Computed values

[PBEsol on r2SCAN geometries] Ni2Si (Pnma), Pd dopant on a Ni site, most favorable crystallographically distinct site (remark: not checked against measurements): dissolution energy of Pd with elemental bulk Pd and Ni as reference states = 0.19 eV
[HSE06] bixbyite In2O3 (Ia-3), complex of a Zn dopant on an In site and a F dopant on an O site, energetically preferred configuration in each charge state (remark: the supercell may bias an open shell's anisotropy; not checked against measurements): thermodynamic transition level ε(+1/0) relative to the valence band maximum at a hydrostatic volumetric strain of -1.5% = 0.508 eV, thermodynamic transition level ε(+1/0) relative to the valence band maximum at a hydrostatic volumetric strain of +1.5% = 0.504 eV, charge transition level ε(+1/0) relative to the VBM at -2% biaxial strain in the (001) plane, most favorable defect orientation = 0.566 eV, charge transition level ε(+1/0) relative to the VBM at +2% biaxial strain in the (001) plane, most favorable defect orientation = 0.537 eV, ε(+1/0) − E_VBM for the lowest-energy orientation under [110] uniaxial stress at -1% strain = 0.542 eV, ε(+1/0) − E_VBM for the lowest-energy orientation under [110] uniaxial stress at +1% strain = 0.515 eV
[r²SCAN] zinc-blende ZnS (F-43m), Ag on Zn's site next to interstitial H, charge 0, C3v symmetry, atom: the defect's H, with 1 S and 1 Ag as neighbours: ∠S–H–Ag = 180 °
[optB88-vdW//rev-vdW-DF2] elementary step (CH3)3CNH2* → CH3C(CH2)(CH3)NH2* + H* on NH-covered Ir(111) with 7.8 preadsorbed NH per nm², simulation cell of 1.03 nm² in the surface plane (remark: the same calculation in rev-vdW-DF2 missed its lab check on clean surfaces' barriers; the layer has a lower arrangement that the search missed; the barrier may be too high, as the path starts above the reactants' lowest state; the layer rearranges into a higher form than its reference, and a lower one may exist; it binds differently on the clean surface): transition-state destabilisation relative to the clean surface, both energies referenced to the gas (positive = less stable) = 1.86 eV
[r2SCAN+rVV10] free-standing α-PbO2-type (Pbcn) TiO2(100) slab with 6 cation layers, indices for (a, b, c) = (4.5, 5.5, 4.9) Å, 3 H2O(ads) per 27 Å² on each side (remark: not checked against measurements): mean net charge (Bader) on surface H2O with no bonded cation neighbours = 0.03 e
[RPBE//rev-vdW-DF2] the reaction (CH3)2NNH2* → CH3N(CH2)NH2* + H* on Mo(110) precovered with 2.3 (Cp) per nm², 1.75 nm² cell (remark: any barrier to entering the layer is left out): transition-state energy referenced to the vapor-phase reactant = 1.12 eV
[r2SCAN on r2SCAN+rVV10 geometries] amorphous phase of La2O3, one He atom, most favorable site in one cell, center to nearest glass atom 2.68 Å before insertion, shortest contact after insertion 2.75 Å for He–O (remark: not checked against measurements; a learned potential made the glass): solution energy (relative to the free gas, negative if bound) = 0.17 eV
[B3LYP-D4/C-PCM with 12 explicit outer waters] aqueous-phase [LaF2(OH)(H2O)4], seven-coordinate capped octahedral, singlet: mean bond length ⟨La–F⟩ = 2.409 Å, average La–OH bond length = 2.446 Å, mean bond length ⟨La–Ow⟩ = 2.677 Å, number of hydrogen bonds donated to outer-sphere water molecules = 7, hydrogen-bond number NHB (donor: outer waters, acceptor: solute) = 9
[DD-PBE0 on HSE06 geometries] 4H-SiC, Mo dopant on a Si site, 4H polytype, charge -1, spin 3/2, on the quasi-cubic site of Si, about Cs symmetry, nucleus: Mo with 4 C at 2.05 to 2.09 Å, part of the defect and with the most spin (remark: transition-metal guests' couplings missed their lab check; the orbital term is left out, and may be large): ⁹⁵Mo Fermi contact coupling = 40.5 MHz, molybdenum-95 axial hyperfine coupling b (A∥ = a + 2b) = -6.70 MHz
[RPBE] O vacancy in the vicinity of the a-SiO2/a-HfO2 interface (model no. 2), 0.3 Å into the amorphous HfO2 from interface 1, total charge 0, reaction: the O vacancy + H2 → 2 H on its cations (remark: one path at one site in one model; the H2 is bound to the site; may include a change elsewhere in the stack; a doubtful saddle; no saddle lies above both ends; not checked against measurements): TS energy referenced to the separated reactants, neutral site and gas-phase H2 = 1.24 eV
[r2SCAN+rVV10] single Ga atom adsorbed on monolayer 1T-HfS2 (remark: may depend on the cell and k-mesh): shortest distance to an S atom at the most stable adsorption site = 2.69 Å, perpendicular height over the clean surface's highest atom, in the most favorable site = 1.73 Å, Bader charge in the most favourable adsorption site = 0.70 e, adatom spin moment magnitude (Hirshfeld) at the preferred adsorption site = 0.00 μ_B
[r2SCAN + T-matrix and Boltzmann transport] sphalerite ZnSe, Ge dopant on a Zn site, neutral, defect concentration 1 × 10²⁰ cm⁻³ (remark: this method missed its lab check): LTC at 300 K with the defect modelled solely by its mass difference ΔM = 18.1 W/m·K, LTC at 300 K with the defect modelled solely by changes in interatomic force constants = 10.2 W/m·K
[HSE06 on r2SCAN+rVV10 geometries] (Ti, C)-codoped zb-AlN (Ti on 8.33% of cation sites, C on 8.33% of anion sites), fully relaxed, single Al44Ti4C4N44 SQS (remark: not checked against measurements): E_VBM − E_VBM(wurtzite), aligned at the anions = -0.29 eV, conduction band edge position relative to the wurtzite conduction band edge, aligned at the anions = -0.89 eV
[HSE06] wurtzite AlN (P6_3mc), complex of a Zr dopant on an Al site and a Zn dopant on an Al site, charge -1, spin 1/2, about Cs symmetry, nucleus: N with 3 Al at 1.84 to 1.87 Å and 1 Zr at 2.13 Å, 2.13 Å from the atom with the most spin, mean of 2 alike: a_iso(¹⁴N) = -1.20 MHz, ¹⁴N dipolar HFCC A_dip (A∥ = A_iso + 2A_dip) = 1.67 MHz, ¹⁴N NQCC = -0.73 MHz, asymmetry parameter of the electric-field-gradient (EFG) tensor = 0.58, site spin magnetisation (Voronoi-cell integration) = 0.047 electrons, p-orbital spin population in the atom's PAW sphere = 0.008 electrons
[CCSD(T)//ωB97X-D3(BJ)] gas-phase dissociative ionization e⁻ + ZnMe(SiMe3) → ZnMe⁺ + SiMe3 + 2 e⁻ (remark: not checked against measurements): 0 K thermochemical threshold energy = 10.25 eV
[binary-encounter-Bethe (BEB) theory on G0W0 levels//ωB97X-D3(BJ)] gaseous SnCl4(SMe2), name: tetrachloro(dimethyl sulfide)tin (remark: not checked against measurements): electron-impact total ionization cross section (TICS) at 100 eV = 25.9 Å², electron-impact total ionization cross section (TICS) at 200 eV = 19.7 Å², electron-impact total ionization cross section (TICS) at 500 eV = 11.2 Å², electron-impact total ionization cross section (TICS) at 1000 eV = 6.68 Å²
[r²SCAN] polar Pca2₁ Hf0.5Zr0.5O2 containing Ba on 3.12% of cation sites together with compensating O-site vacancies on 1.56% of O sites, epitaxial constraint: polar phase (001), biaxial strain -1%, orientation of lowest energy for this phase, 1 SQS, Zr16Hf15BaO63 (remark: not checked against measurements): computed band-gap energy (counting any defect levels) = 4.4 eV
[ωB97X-D3(BJ)] gas-phase conversion of MoI4 to Mo(NH2NH)I3 via protonolysis by N2H4 with release of HI: entropy of activation at 298 K and 1 bar relative to the separated reactants on the triplet path = -155.0 J/(mol K), vibrational zero-point energy of the triplet transition state relative to that of the isolated reactants = -10.3 kJ mol⁻¹
[rev-vdW-DF2] atomic H adsorbed on Si-terminated tetragonal MoSi2(112) precovered with 6.5 CH3 per nm², 1.24 nm² cell (remark: the surface itself rearranges; an adsorbed state may be short-lived; the layer has a lower arrangement that the search missed; may include a further rebuilding of the surface): net QTAIM charge on the adsorbate = -0.32 e, work function change upon adsorption, ΔΦ = -0.03 eV, maximum harmonic vibrational wavenumber of the adsorbate = 1786 1/cm
[ωB97M-V//ωB97X-D3(BJ)] gas-phase conversion of SiH2I2 to SiH2IOCH(CH3)2 via protonolysis by CH3CH(CH3)OH with release of HI (remark: this method missed its lab check on activation energies): activation enthalpy ΔH‡ at 298 K for the singlet pathway from isolated reactants = 11.0 kJ mol⁻¹
[finite-field PBEsol] Ge(100)-(2×1), with one H on each dimer atom, those unreacted Ge-H bonds that were held in place (4 per cell) around the step Ge-H* + Hf(NMe2)4 → Ge-Hf(NMe2)3* + HNMe2, 1.3 nm² cell (remark: not checked against measurements; the product may have lower forms; each bond is taken as a local mode): total IR int. of their str. modes (after step, out-of-plane E-field) = 71 km/mol
[PBEsol ΔSCF on r2SCAN+rVV10 geometries] clean (111) surface of aluminum, O atom (in C3NiO3; bonded to C; one of 3 alike) of the adsorbed product of the step Ni(CO)4 → Ni(CO)3* + CO*, adsorbed at an areal density of 0.91/nm² (remark: not checked against measurements; the product may have lower forms): ΔBE(O 1s) vs. O bonded to C in Ni(CO)4(g) (adsorbate-free surface work function Φ added) = -3.26 eV
[HSE06 on r2SCAN geometries] amorphous In-Ga-Zn oxide (In:Ga:Zn = 2:3:1), Ga atom (bonded to 5 O; 2.87 Å from the defect) at interstitial H (charge +1; as a hydroxyl; nearest metals Ga at 2.5 Å, In at 2.6 Å, Ga at 2.7 Å, In at 2.9 Å and Ga at 2.9 Å) (remark: such values missed their lab check; a learned potential made the glass): ⁷¹Ga C_Q = -18.1 MHz
[G0W0@ωB97X-D3(BJ)//ωB97X-D3(BJ)] gaseous MoOF, name: fluorooxomolybdenum (remark: not checked against measurements): ionization energy of occupied level 7, counted from the highest, degenerate levels grouped = 15.2 eV, ionization energy of occupied level 8, counted from the highest, degenerate levels grouped = 16.0 eV, ionization energy of occupied level 9, counted from the highest, degenerate levels grouped = 28.4 eV, ionization energy of occupied level 10, counted from the highest, degenerate levels grouped = 35.5 eV
[DD-r2SCAN] alpha-Al2O3, complex of a Ge dopant on an Al site and a C dopant on an Al site, energetically preferred configuration in each charge state (remark: not checked against measurements): lowest principal value of the force dipole tensor at defect charge q = 0 (positive when it dilates the crystal) = -0.5 eV, middle principal value of the elastic dipole tensor Pij at q = 0 (positive = expands the crystal) = -0.5 eV, maximum eigenvalue of the elastic dipole tensor Pij for q = 0 (positive = expansive) = 5.5 eV
[HSE06] zinc blende BN, complex of a Si dopant on a B site and a C dopant on a B site, charge +1, spin 1/2, about Cs symmetry, nucleus: N with 2 B at 1.49 Å and 1 Si at 1.63 Å, 2.07 Å from the atom with the most spin (remark: this charge is never the stable one): ¹⁴N principal hyperfine coupling constant (smallest in magnitude) = 60.1 MHz, intermediate-magnitude principal value of the ¹⁴N hyperfine tensor = 60.2 MHz, A(¹⁴N) principal value (largest in magnitude) = 83.3 MHz, core-polarization correction to the ¹⁴N Fermi-contact hyperfine coupling = -6.50 MHz
[r²SCAN] a-InGaZnO (In:Ga:Zn = 3:2:1), O atom (bonded to 3 In; 3.09 Å from the defect) at interstitial H (charge +1; as a hydroxyl; nearest metals Ga at 2.4 Å, In at 2.6 Å, Ga at 2.7 Å, Ga at 2.7 Å and In at 3.2 Å) (remark: not checked against measurements; a learned potential made the glass; without the cell's charged background, about 0.2 eV higher per unit of positive charge; with the core hole its sign may differ): initial-state O 1s core-level shift (CLS) from the mean O binding energy in the defect-free film = -0.13 eV, initial-state ΔBE(O 1s) vs. the same atom without the defect = 0.08 eV
[r²SCAN] ZrSi2 (Cmcm), migration of the Pt interstitial, unit cell chosen so that c < a < b: Bader charge on Pt in the most stable configuration = -2.70 e, m_Pt, lowest-energy state = 0 μ_B, ground-state relaxation volume = 19.1 Å^3, shortest Pt-Si distance in the lowest-energy state = 2.34 Å, shortest Pt-Zr distance in the lowest-energy state = 2.95 Å
[LAK on r2SCAN geometries] a-In-Zn-O (cation ratio In:Zn = 5:1), O atom (bonded to 3 In; to 4 In without the defect; 1.88 Å from the defect) at interstitial H (charge +1; as a hydroxyl; nearest metals In at 2.6 Å, In at 2.6 Å, In at 2.6 Å, In at 2.8 Å and In at 3.4 Å) (remark: such values missed their lab check; a learned potential made the glass): electric quadrupole coupling constant C_Q of the O-17 nucleus = 3.10 MHz
[r2SCAN-D4//ωB97X-D3(BJ)] gaseous Ru(acac)2(NH2)2(CO), acac: acetylacetonate (remark: a species has a lower, rearranged form): singlet–triplet gap (ET − ES) = 39.4 kJ mol⁻¹
[harmonic transition-state theory on RPBE//rev-vdW-DF2] the reaction Co(acac)2* + H* → Co(acac)* + Hacac* on Si-terminated CoSi2(111) precovered with 8.1 H per nm², 1.49 nm² cell, Hacac: acetylacetone (enol), acac: acetylacetonate (remark: the layer has a lower arrangement that the search missed; the barrier may be too high, as the path starts above the reactants' lowest state; DFT didn't follow the whole path; may be too fast, as any rise to the separated fragments isn't counted): log10 of the forward reaction rate per site in s⁻¹ at unit coverages and 200 °C = 4.3, log10 of the forward reaction rate per site in s⁻¹ at unit coverages and 300 °C = 6.1, log10 of the forward reaction rate per site in s⁻¹ at unit coverages and 400 °C = 7.4
[LAK on r2SCAN geometries] a-Ga-Zn-O (cation ratio Ga:Zn = 5:1), Ga atom (neighbours O at 1.83, 1.83, 1.84 and 1.85 Å; nearest metal Ga at 2.79 Å; 3.03 Å from the defect) at interstitial H (charge +1; as a hydroxyl; nearest metals Ga at 2.4 Å, Ga at 2.5 Å, Ga at 2.9 Å, Ga at 3.0 Å and Ga at 3.0 Å) (remark: such values missed their lab check; a learned potential made the glass): ⁷¹Ga C_Q = -15.1 MHz, EFG tensor asymmetry = 0.83